DFT results

compound; case; theory; remark; result
amorphous TiSi₂O₆ network; reaction Ti-O + H2O → Ti-OH + H-O of one molecule with one Ti-O bond, at one 2.18 Å bond picked for a low transition state and for a low product, with the attacked Ti bonded to 6 O, and the leaving O to 3 Ti at angles of 92° and 98° to the bond, before the molecule comes; r²SCAN+rVV10; a learned potential made the glass; "net Bader charge of the titanium atom under attack 2.30 e; net Bader charge on the departing O -1.17 e"
amorphous TiO₂ network; reaction Ti-O + H2O → Ti-OH + H-O of one molecule with one Ti-O bond, at one 1.88 Å bond picked for a low transition state, with the attacked Ti bonded to 5 O, and the leaving O to 3 Ti at angles of 101° and 127° to the bond, at the transition state; r²SCAN+rVV10; "a learned potential made the glass; other bonds change too; the attacked bond doesn't fully break"; "net Bader charge of the titanium atom under attack 2.31 e; net Bader charge on the departing O -1.26 e; Bader charge of the molecule-derived O -1.29 e; q_Bader(transferred H) 0.64 e"